silicon, pair made of a H interstitial and an O interstitial (Hᵢ–Oᵢ), charge +1, Cs symmetry, atom: the defect's O, with 2 Si as neighbours by r2SCAN => Einstein frequency along the stiffest axis (all other atoms fixed) 943 cm-1, single-atom vibrational frequency along the axis of intermediate stiffness with all other atoms frozen 368 cm-1, Einstein-oscillator wavenumber ν̃_E for one atom vibrating along its axis of smallest force constant in an otherwise rigid lattice 191 cm-1
4H-silicon carbide, pair made of interstitial C and an O interstitial (Cᵢ–Oᵢ), 4H polytype, charge +2, Cs symmetry, atom: the defect's C, with 2 C and 1 Si as neighbours by r2SCAN (remark: further local modes may be missing) => Einstein frequency along the stiffest axis (all other atoms fixed) 1292 cm-1, single-atom vibrational frequency along the axis of intermediate stiffness with all other atoms frozen 898 cm-1, Einstein-oscillator wavenumber ν̃_E for one atom vibrating along its axis of smallest force constant in an otherwise rigid lattice 574 cm-1
alpha-quartz SiO2 (space group P3221), Al on Si's site next to B on Si's site, charge -1, C1 symmetry, atom: the defect's B, with 4 O as neighbours by r2SCAN => Einstein frequency along the stiffest axis (all other atoms fixed) 900 cm-1, single-atom vibrational frequency along the axis of intermediate stiffness with all other atoms frozen 795 cm-1, Einstein-oscillator wavenumber ν̃_E for one atom vibrating along its axis of smallest force constant in an otherwise rigid lattice 659 cm-1
monoclinic hafnia (space group P2₁/c, monoclinic), interstitial O (Oᵢ), charge +2, C1 symmetry, atom: the defect's O, with 2 O and 2 Hf as neighbours by RPBE at r2SCAN's lattice => Einstein frequency along the stiffest axis (all other atoms fixed) 579 cm-1
β-Si3N4 (space group P63/m), P on N's site, charge 0, C1 but nearly Cs symmetry, atom: the defect's P, with 3 Si as neighbours by HSE06 at r2SCAN's lattice => Einstein frequency along the stiffest axis (all other atoms fixed) 570 cm-1
α-aluminum oxide, pair made of N at the O position and a H interstitial (N_O–Hᵢ), charge +1, C1 symmetry, atom: the defect's N, with 1 H and 4 Al as neighbours by r2SCAN => Einstein frequency along the stiffest axis (all other atoms fixed) 893 cm-1, single-atom vibrational frequency along the axis of intermediate stiffness with all other atoms frozen 639 cm-1, Einstein-oscillator wavenumber ν̃_E for one atom vibrating along its axis of smallest force constant in an otherwise rigid lattice 464 cm-1
gallium(III) nitride, pair made of Sc at the Ga position and a H interstitial (Sc_Ga–Hᵢ), charge +1, Cs symmetry, atom: the defect's H, with 1 N as neighbours by r2SCAN => Einstein frequency along the stiffest axis (all other atoms fixed) 3232 cm-1, single-atom vibrational frequency along the axis of intermediate stiffness with all other atoms frozen 992 cm-1, Einstein-oscillator wavenumber ν̃_E for one atom vibrating along its axis of smallest force constant in an otherwise rigid lattice 949 cm-1